gaseous Ga(acac)3, name: tris(acetylacetonato)gallium; ωB97M-V//ωB97X-D3(BJ); cation relaxation energy (E<sub>relaxed</sub> − E<sub>neutral</sub> geometry): -0.62 eV
gaseous TiCl2(NH3), name: amminedichlorotitanium; ωB97M-V//ωB97X-D3(BJ); cation relaxation energy (E<sub>relaxed</sub> − E<sub>neutral</sub> geometry): -0.34 eV
gaseous AlMePh, name: methyl(phenyl)aluminium; ωB97M-V//ωB97X-D3(BJ); cation relaxation energy (E<sub>relaxed</sub> − E<sub>neutral</sub> geometry): -0.92 eV; change in anion energy upon geometry optimization from the neutral structure: -0.32 eV
gaseous Si(iPr)4, name: tetraisopropylsilane; ωB97M-V//ωB97X-D3(BJ); cation relaxation energy (E<sub>relaxed</sub> − E<sub>neutral</sub> geometry): -0.89 eV
gaseous ScCp, name: (cyclopentadienyl)scandium; ωB97M-V//ωB97X-D3(BJ); cation relaxation energy (E<sub>relaxed</sub> − E<sub>neutral</sub> geometry): -0.06 eV; change in anion energy upon geometry optimization from the neutral structure: -0.06 eV
gaseous SnH2Ph, name: dihydrido(phenyl)tin; ωB97M-V//ωB97X-D3(BJ); cation relaxation energy (E<sub>relaxed</sub> − E<sub>neutral</sub> geometry): -0.81 eV; change in anion energy upon geometry optimization from the neutral structure: -0.57 eV
gaseous CuCl(PMe3), name: chloro(trimethylphosphine)copper; ωB97M-V//ωB97X-D3(BJ); cation relaxation energy (E<sub>relaxed</sub> − E<sub>neutral</sub> geometry): -0.35 eV
gaseous Ir(NMe2)2, name: bis(dimethylamido)iridium; ωB97M-V//ωB97X-D3(BJ) (remark: a ground state's spin is unsure; spin-contaminated); cation relaxation energy (E<sub>relaxed</sub> − E<sub>neutral</sub> geometry): -0.37 eV
gaseous Ag(MeCp), name: (methylcyclopentadienyl)silver; ωB97M-V//ωB97X-D3(BJ); E(cation//rearranged cation) − E(cation//neutral): -0.38 eV; change in anion energy upon geometry optimization from the neutral structure: -0.15 eV
gaseous Ru(allyl)Cl(CO), name: (allyl)(carbonyl)chlororuthenium; ωB97M-V//ωB97X-D3(BJ); cation relaxation energy (E<sub>relaxed</sub> − E<sub>neutral</sub> geometry): -0.33 eV; change in anion energy upon geometry optimization from the neutral structure: -0.96 eV
gaseous PbH3, name: lead trihydride; ωB97M-V//ωB97X-D3(BJ); cation relaxation energy (E<sub>relaxed</sub> − E<sub>neutral</sub> geometry): -0.93 eV; change in anion energy upon geometry optimization from the neutral structure: -0.58 eV
gaseous MoO(NMe2), name: (dimethylamido)oxomolybdenum; ωB97M-V//ωB97X-D3(BJ); cation relaxation energy (E<sub>relaxed</sub> − E<sub>neutral</sub> geometry): -0.11 eV; change in anion energy upon geometry optimization from the neutral structure: -0.06 eV
gaseous H2Se, name: hydrogen selenide; ωB97M-V//ωB97X-D3(BJ); cation relaxation energy (E<sub>relaxed</sub> − E<sub>neutral</sub> geometry): 0.00 eV
gaseous Rh(SiH3), name: (silyl)rhodium; ωB97M-V//ωB97X-D3(BJ); E(cation//rearranged cation) − E(cation//neutral): -0.95 eV; change in anion energy upon geometry optimization from the neutral structure: -0.10 eV
gaseous GeCl2(NH3), name: amminedichlorogermanium; ωB97M-V//ωB97X-D3(BJ); cation relaxation energy (E<sub>relaxed</sub> − E<sub>neutral</sub> geometry): -0.62 eV
gaseous TeMe(SH), name: methyl(sulfanyl)tellurium; ωB97M-V//ωB97X-D3(BJ); cation relaxation energy (E<sub>relaxed</sub> − E<sub>neutral</sub> geometry): -0.38 eV
gaseous HfCl4(PMe3), name: tetrachloro(trimethylphosphine)hafnium; ωB97M-V//ωB97X-D3(BJ); cation relaxation energy (E<sub>relaxed</sub> − E<sub>neutral</sub> geometry): -0.99 eV; change in anion energy upon geometry optimization from the neutral structure: -0.45 eV
gaseous Rh(PH3), name: (phosphine)rhodium; ωB97M-V//ωB97X-D3(BJ); cation relaxation energy (E<sub>relaxed</sub> − E<sub>neutral</sub> geometry): -0.22 eV
gaseous Hf(iPr)(OMe)3, name: isopropyltrimethoxohafnium; ωB97M-V//ωB97X-D3(BJ); cation relaxation energy (E<sub>relaxed</sub> − E<sub>neutral</sub> geometry): -0.83 eV
gaseous ZrF2(OH)2, name: difluorodihydroxozirconium; ωB97M-V//ωB97X-D3(BJ); cation relaxation energy (E<sub>relaxed</sub> − E<sub>neutral</sub> geometry): -0.91 eV
gaseous NHSiMe3, name: trimethylsilylaminyl radical; ωB97M-V//ωB97X-D3(BJ); E(cation//rearranged cation) − E(cation//neutral): -4.25 eV; change in anion energy upon geometry optimization from the neutral structure: -0.42 eV
gaseous MgCl(OiPr), name: chloro(isopropoxo)magnesium; ωB97M-V//ωB97X-D3(BJ); cation relaxation energy (E<sub>relaxed</sub> − E<sub>neutral</sub> geometry): -0.45 eV; change in anion energy upon geometry optimization from the neutral structure: -0.46 eV
gaseous SiMe2(OiPr), name: isopropoxodimethylsilicon; ωB97M-V//ωB97X-D3(BJ); cation relaxation energy (E<sub>relaxed</sub> − E<sub>neutral</sub> geometry): -1.26 eV; change in anion energy upon geometry optimization from the neutral structure: -0.63 eV
gaseous ClF4, name: chlorine tetrafluoride; ωB97M-V//ωB97X-D3(BJ); cation relaxation energy (E<sub>relaxed</sub> − E<sub>neutral</sub> geometry): -1.76 eV; change in anion energy upon geometry optimization from the neutral structure: -1.40 eV
gaseous i-C3F7I, name: heptafluoro-2-iodopropane; ωB97M-V//ωB97X-D3(BJ); cation relaxation energy (E<sub>relaxed</sub> − E<sub>neutral</sub> geometry): -0.18 eV; change in anion energy upon geometry optimization from the neutral structure: -1.48 eV
gaseous Lu(OH)2, name: dihydroxolutetium; ωB97M-V//ωB97X-D3(BJ); cation relaxation energy (E<sub>relaxed</sub> − E<sub>neutral</sub> geometry): -0.10 eV; change in anion energy upon geometry optimization from the neutral structure: -0.04 eV
gaseous PCl, name: phosphorus monochloride; ωB97M-V//ωB97X-D3(BJ); cation relaxation energy (E<sub>relaxed</sub> − E<sub>neutral</sub> geometry): -0.16 eV; change in anion energy upon geometry optimization from the neutral structure: -0.15 eV
gaseous GaMe2(CH2tBu), name: dimethyl(neopentyl)gallium; ωB97M-V//ωB97X-D3(BJ); cation relaxation energy (E<sub>relaxed</sub> − E<sub>neutral</sub> geometry): -0.97 eV
gaseous Nb(NMe2)5, name: pentakis(dimethylamido)niobium; ωB97M-V//ωB97X-D3(BJ); cation relaxation energy (E<sub>relaxed</sub> − E<sub>neutral</sub> geometry): -0.87 eV
gaseous RuBr, name: ruthenium monobromide; ωB97M-V//ωB97X-D3(BJ); cation relaxation energy (E<sub>relaxed</sub> − E<sub>neutral</sub> geometry): -0.11 eV
gaseous WCl5(PMe3), name: pentachloro(trimethylphosphine)tungsten; ωB97M-V//ωB97X-D3(BJ); cation relaxation energy (E<sub>relaxed</sub> − E<sub>neutral</sub> geometry): -0.22 eV; change in anion energy upon geometry optimization from the neutral structure: -0.35 eV
gaseous IrCp(CO), name: carbonyl(cyclopentadienyl)iridium; ωB97M-V//ωB97X-D3(BJ) (remark: a ground state's spin is unsure); cation relaxation energy (E<sub>relaxed</sub> − E<sub>neutral</sub> geometry): -0.32 eV; change in anion energy upon geometry optimization from the neutral structure: -0.22 eV